Ge on the Si site in Nb5Si3 (P6_3/mcm) (substitution level 1/12) was studied in r²SCAN (remark: doubtful: the cells may differ in a second way, such as a distortion that only some of them made, so their differences needn't come from the stated change), where its mean dopant–neighbour distance over the 11 closest atoms equals 2.826 angstrom. O on the Br site in hexagonal LaBr3 (with 8.33% oxygen) was studied in GGA-PBEsol (remark: doubtful: the cells may differ in a second way, such as a distortion that only some of them made, so their differences needn't come from the stated change), where its mean dopant–neighbour distance over the 11 closest atoms equals 3.625 angstrom and its lattice volume change on a per-atom basis equals 41.18 %.